At the PBEsol+DMFT level, L21 FeCo2Ge (+1.2% uniaxial strain along [110]) shows a largest long-lived d-shell local moment in the paramagnetic state of 2.567 Bohr magnetons and a largest unscreened (instantaneous) d-shell local moment of 2.756 Bohr magnetons.
According to PBEsol+DMFT, Ti2FeIr2PdAl2 [P-4m2, tetragonal] (-1% biaxial strain in the (001) plane) has a largest long-lived d-shell local moment in the paramagnetic state of 0.615 Bohr magnetons, a largest unscreened (instantaneous) d-shell local moment of 1.768 Bohr magnetons and an effective mass enhancement of 1.465.
According to PBEsol+DMFT, Mg3TiRh4 [R-3m, rhombohedral] has a largest long-lived d-shell local moment in the paramagnetic state of 0.047 Bohr magnetons, a largest unscreened (instantaneous) d-shell local moment of 1.540 Bohr magnetons and an effective mass enhancement of 1.107.
According to PBEsol+DMFT, SrNbNO2 [P4mm, tetragonal] (+1.5% shear strain between [100] and [001]) has a largest long-lived d-shell local moment in the paramagnetic state of 0.065 Bohr magnetons and a largest unscreened (instantaneous) d-shell local moment of 1.454 Bohr magnetons.